[DFT (r2SCAN)] the L12 Al3Sc(111) / 11 atomic planes of Ta-terminated rock-salt TaN(111) / L12 Al3Sc(111) junction, listed from the bottom up, matched at 4:13:4 surface cells, strained by up to 2.1%, each crystal's close-packed rows turned from the last one's by 14° then 14°, the two leads twinned (remark: an idealized interface): interlayer spacing (between the lower Al3Sc and the TaN) = 2.41 Å, shortest Al-N distance (between the lower Al3Sc and the TaN) = 3.55 Å, shortest Al-Ta distance (between the lower Al3Sc and the TaN) = 2.65 Å, shortest Sc-N distance (between the lower Al3Sc and the TaN) = 3.77 Å, shortest Sc-Ta distance (between the lower Al3Sc and the TaN) = 2.86 Å
[r2SCAN+rVV10] an adatom of Pd on free-standing monolayer InSe (remark: not checked against measurements): formation energy when neutral (from fcc Pd) = 1.28 eV
[r2SCAN+rVV10] a free-standing (111) film of 2 cation layers cut from monoclinic (P21/c) Hf0.5Zr0.5O2, Hf and Zr in alternate planes, with 4 H2O taken up on each face per 49 Å² cell (remark: not checked against measurements; sensitive to the arrangement of H): change from the bulk in the spacing between cation layers 1 and 2 (counted from the face with the higher vacuum level) = 0.4 %
[HSE06-D3(BJ)//r2SCAN+rVV10] α-quartz SiO2(0001) with a geminal silanol density of 9.7 nm⁻², etch step (*O)SiF3 + PF5(g) → *OPF4 + SiF4(g) (PF5 breaking the last Si-O back bond; once the site has reacted with 1 HF), 1.44 nm² cell (remark: not checked against measurements): adsorption energy before reaction (negative if bound) = -0.19 eV, reaction energy (from the separated reactants to the separated products, at the best site found) = 0.19 eV
[detailed balance with unit sticking on r2SCAN+rVV10//rev-vdW-DF2] I* on Co(0001) (remark: the same calculation in rev-vdW-DF2 missed its lab check on binding energies): log10 of the desorption rate constant in s⁻¹ (200 °C) = -22.1, log10 of the desorption rate constant in s⁻¹ (300 °C) = -15.8, log10 of the desorption rate constant in s⁻¹ (400 °C) = -11.4
[RPBE//rev-vdW-DF2] IrHF5* → IrF5* + H* on Al/Ir-terminated IrAl(110) (remark: this method puts whole depositions too far uphill): reaction energy (each species adsorbed separately) = -0.96 eV
[DFT (r2SCAN)] Sn-doped polar orthorhombic HfO2 (Pca2₁) with Sn on 12.5% of cation sites, stress-free, one quasi-random Hf28Sn4O64 cell, single domain, axis 1 the long one and 3 along the polarization as counted from fluorite (remark: not checked against measurements): piezoelectric constant e33 = -2.12 C/m², piezoelectric constant e31 = -3.44 C/m², piezoelectric constant e32 = -1.95 C/m², piezoelectric constant e15 = -0.52 C/m², piezoelectric constant e24 = 0.39 C/m²
[r2SCAN+rVV10] one K atom on free-standing monolayer 1T-ZrS2 with one S vacancy in the upper face, where it lands from above: Bader charge of K = 0.90 e, shortest K-S distance = 3.16 Å, shortest K-Zr distance = 4.11 Å
[transition-state theory on HSE06-D3(BJ)//r2SCAN+rVV10] clean Si(001)-2×1 covered by a two-atomic-layer Ge overlayer, reaction BH3(g) → BH2* + H* (dissociative adsorption) at the two atoms of one dimer (bare Ge and bare Ge), 2.36 nm² cell (remark: r2SCAN+rVV10 missed its lab check on barriers): log10 of the rate constant of crossing the barrier in s⁻¹ (from the adsorbed state, 400 °C) = 12.2
[DFT (r2SCAN)] wurtzite Al0.83Sc0.17N with 16.7% Lu on the cation sublattice, stress-free, one quasi-random Al32Sc8Lu8N48 cell, uniform polarization reversal through the layered hexagonal structure (remark: not checked against measurements): switching barrier = 136.5 meV per formula unit, energy of the reversed state relative to the start, with the dopants left in place = -6.9 meV per formula unit, spontaneous polarization (half the charge switched along c) = 109.9 μC/cm²
[DFT (r2SCAN)] a-In-Ga-O (cation ratio In:Ga = 3:1), O atom (bonded to 4 In; 3.64 Å from the defect) at an O vacancy holding one H (charge -1; as H on metal; the missing O was bonded to 4 In; nearest metals Ga at 1.6 Å, In at 2.2 Å, In at 2.3 Å, In at 2.6 Å and In at 3.7 Å) (remark: such values missed their lab check; a learned potential made the glass; it may ionize in a larger cell; metals trap two of the electrons, and in HSE06 such forms are almost never as stable as charge +1): quadrupole coupling C_Q of ¹⁷O = 2.75 MHz, field-gradient asymmetry η = 0.83
[r2SCAN+rVV10] rutile TiO2 with 2 Bi_Ti and 1 V_O per 16-f.u. cell, lowest arrangement found, stress-free, space group Cm (remark: not checked against measurements; the rutile cell can't hold a distortion that may lower it): mean bond length of Bi = 2.202 Å, shortest bond of Bi = 2.119 Å, effective coordination number of Bi = 4.9, largest displacement of Bi from its ideal site = 0.22 Å, mean bond length of Ti = 1.950 Å, shortest bond of Ti = 1.744 Å
[r2SCAN+rVV10//rev-vdW-DF2] the reaction Al(CH3)Br* → AlBr* + CH3* on Mo(111) (remark: this method puts whole depositions too far uphill): reaction energy (each species adsorbed separately) = -0.08 eV
[ωB97X-D3(BJ)] gaseous Ni(OH)(Me-amd)⁻, doublet, anion of: (N,N'-dimethylacetamidinato)(hydroxo)nickel: Hirshfeld charge on the Ni atom = -0.04 e, Hirshfeld charge on the hydroxo ligand = -0.45 e, Hirshfeld charge on the N,N'-dimethylacetamidinato ligand = -0.51 e, Hirshfeld spin population on the Ni atom = 0.93, Hirshfeld spin population on the hydroxo ligand = 0.04, Hirshfeld spin population on the N,N'-dimethylacetamidinato ligand = 0.03
[ωB97M-V//PBE0-D3(BJ)] gas-phase reaction Zn(C2H5)(acac) → Zn(C2H5)(CH3) + CH3C(O)CHCO, acac: acetylacetonate (remark: this method missed its lab check on main-group barriers; a bond opens before this saddle, over an unknown barrier): activation enthalpy at 298 K (one step) = 245.0 kJ/mol
[CCSD(T)//ωB97X-D3(BJ)] polar dissociation of an isolated CF3 molecule to CF2⁺ and F⁻ by electron impact (remark: not checked against measurements): thermochemical threshold energy at 0 K = 11.61 eV
[harmonic transition-state theory on r2SCAN+rVV10//rev-vdW-DF2] elementary step SiH2OC(CH3)(CHC(CH3)(O))* → SiHOC(CH3)(CHC(CH3)(O))* + H* over the Cu(111) slab (remark: the same calculation in rev-vdW-DF2 missed its lab check on barriers): log10 of the forward rate constant in s⁻¹ (200 °C) = 10.8, log10 of the forward rate constant in s⁻¹ (300 °C) = 11.2, log10 of the forward rate constant in s⁻¹ (400 °C) = 11.5, log10 of the backward rate constant in s⁻¹ (300 °C, per site at unit coverages) = 11.3
[r2SCAN ΔSCF on r2SCAN+rVV10 geometries] Ru(0001)-(2×2) with 0.25 ML of O in hcp sites, C atom (in C7H5O2Ru; bonded to H, 2 C and Ru; one of 5 alike) of reacted RuCpEt(CO)2 (split into C7H5O2Ru (on Ru) and C2H5 (on Ru)), coverage 0.99 per nm² (remark: its lab check passed, but had no case like this; other products may be lower): core-level C 1s binding energy (from the Fermi level, calibrated to one measured line) = 284.68 eV
[harmonic transition-state theory on optB88-vdW//rev-vdW-DF2] reaction NH3* + F* → NH2* + HF* on Si-terminated tetragonal MoSi2(112) (remark: the same calculation in rev-vdW-DF2 missed its lab check on barriers; a lower minimum than the products' lies just after the saddle): log10 of the backward rate constant in s⁻¹ (300 °C, per site at unit coverages) = 12.8
[r2SCAN+rVV10] CaTiO3 with the perovskite structure, (110) film at +2% biaxial strain, space group Pna21, pseudocubic axes a ≤ b (remark: this method missed its lab check; the cell is polar, so this may be a frozen ferroelectric's response; r2SCAN+rVV10 missed a lab check of how strain shifts anatase's soft mode): soft-mode frequency along a = 99 cm-1, soft-mode frequency along b = 99 cm-1, soft-mode frequency along c = 138 cm-1, soft-mode share of the ionic permittivity along a = 0.51, soft-mode share of the ionic permittivity along b = 0.51, soft-mode share of the ionic permittivity along c = 0.40
[hybrid DFT (HSE06)] InGaZnO4 [P2/m], vacancy–Al defect pair (V_In–Al_Zn), with its cations ordered, in its lowest form at each charge (remark: the supercell may bias an open shell's anisotropy; not checked against measurements): transition level above the valence band top at a hydrostatic volume change of -1.5% (-1/-2) = 1.277 eV, transition level above the valence band top at a hydrostatic volume change of +1.5% (-1/-2) = 1.311 eV, transition level above the valence band top at -2% biaxial strain in the (001) plane (-1/-2) = 1.362 eV, transition level above the valence band top at +2% biaxial strain in the (001) plane (-1/-2) = 1.222 eV, transition level above the valence band top at -1% strain under uniaxial stress along [100] (-1/-2) = 1.309 eV, transition level above the valence band top at +1% strain under uniaxial stress along [100] (-1/-2) = 1.275 eV
[DFT (r2SCAN)] a-InGaZnO (In:Ga:Zn = 1:3:6), Ga atom (bonded to 4 O; 2.77 Å from the defect) at an O vacancy (charge +2; the missing O was bonded to 1 Ga and 3 Zn; nearest metals Zn at 1.9 Å, Zn at 2.4 Å, Ga at 2.8 Å, Zn at 3.0 Å and Zn at 3.1 Å) (remark: not checked against measurements; a learned potential made the glass; without the cell's charged background, about 0.2 eV higher per unit of positive charge; with the core hole its sign may differ): initial-state Ga 1s binding-energy shift (relative to its element's mean in the defect-free film) = 0.15 eV, initial-state Ga 1s binding-energy shift (relative to the same atom without the defect) = 0.27 eV
[hybrid DFT (HSE06)] GeAsSe [Pnna], interstitial Al atom (Al_i) (remark: a lower state may be missing; this method missed its lab check): transition level above valence band (+3/+1) = 1.13 eV, transition level below conduction band (+3/+1) = 1.18 eV, transition level above valence band (+1/-1) = 1.56 eV, transition level below conduction band (+1/-1) = 0.75 eV
[r2SCAN+rVV10] free-standing α-Al2O3 in the corundum structure (R-3c, (0001) slab, thickness = 8 cation layers), indexed on a 4.8 × 4.8 × 13.0 Å cell, in-plane lattice relaxed, with areas as cut, bare (remark: not checked against measurements; the k-mesh can miss a band edge): ionisation energy (mean of both faces) = 6.82 eV, electron affinity (mean of both faces) = 1.28 eV, computed band gap (counting any surface states) = 5.55 eV
[hybrid DFT (HSE06)] ZnO, H–Cu defect pair (H_i–Cu_Zn), charge +1, spin 1/2, about Cs symmetry, nucleus: H with 1 O at 0.96 Å and 1 Cu at 1.99 Å, part of the defect, 1.99 Å from the atom with the most spin: principal ¹H hyperfine value (smallest in size) = -4.58 MHz, principal ¹H hyperfine value (middle in size) = -5.27 MHz, principal ¹H hyperfine value (largest in size) = 12.8 MHz
[DFT (r2SCAN)] O vacancy with added H near the interface of Al2O3 on GaN(0001), 0.8 Å into the amorphous Al2O3 from interface 1, the Ga face, (0001), of GaN against Al2O3 (remark: one site in one model; not checked against measurements): binding energy (positive if bound) relative to a free H atom (charge +1 before and after) = 3.63 eV, binding energy (positive if bound) relative to a free H atom (Fermi level at the CBM of GaN) = 2.56 eV
[rev-vdW-DF2] reaction Ir(MeCp)(chd)(g) + 3/4 HCHO(g) → Ir(s) + cyclo[C(CH2)CHCHCHCH](g) + C6H6(g) + 3/4 CH4(g) + 3/4 H2O(g), chd: 1,3-cyclohexadiene (remark: this method missed its lab check, putting depositions too far uphill): electronic reaction energy = -1.13 eV, reaction free energy with each gas at 1 bar (200 °C) = -2.49 eV, reaction free energy with each gas at 1 bar (300 °C) = -2.75 eV, reaction free energy with each gas at 1 bar (400 °C) = -3.02 eV
[DD-RSH-CAM] ZnSe, Fe replacing Zn (Fe_Zn) (remark: this method missed its lab check on levels): emission width at 300 K (electron capture at charge +1) = 0.31 eV
[scalar-relativistic r2SCAN] isolated system of one neutral nitrogen atom and one neutral molybdenum atom, lowest electronic state found, spin-unrestricted: expectation value of S² (0.45 Å apart) = 0.75, expectation value of S² (0.5 Å apart) = 0.75, expectation value of S² (0.6 Å apart) = 0.75, expectation value of S² (0.7 Å apart) = 0.98, expectation value of S² (0.8 Å apart) = 0.77, expectation value of S² (0.9 Å apart) = 3.75
[HSE06 on r2SCAN geometries] a-InGaZnO (In:Ga:Zn = 3:1:2), In atom (with a share of the trapped electrons; neighbours O at 2.15, 2.15, 2.20 and 2.54 Å; nearest metal Ga at 2.84 Å; 1.81 Å from the defect) at an O vacancy (charge 0; the missing O was bonded to 2 In and 1 Ga; nearest metals Ga at 1.5 Å, In at 1.8 Å, In at 2.5 Å, Ga at 3.4 Å and Zn at 3.5 Å) (remark: such values missed their lab check, which had only other elements; a learned potential made the glass): quadrupole coupling C_Q of ¹¹⁵In = -296 MHz, field-gradient asymmetry η = 0.66
[vdW-DF2] H2 on the bare CoSi2(111) surface, terminated by a complete Si-Co-Si trilayer, coverage 0.91 per nm², intact (remark: not checked against measurements; at best metastable, as a reacted form is lower in r2SCAN+rVV10): adsorption energy (negative if bound) = -0.06 eV
[CCSD(T)//PBE0-D3(BJ)] gas-phase reaction HfI4 + H2S → HfI3(SH) + HI (remark: not checked against measurements): reaction enthalpy at 298 K = 54.6 kJ/mol